First-principles data

[DD-RSH-CAM] BaCdSn2Se4 (C2/m): calculated smallest direct gap = 1.678 eV
[PBEsol] Sc2InAlN4 (C2/m), uniaxial [100] strain of -2.4%, laterally clamped: calculated smallest direct gap = 1.899 eV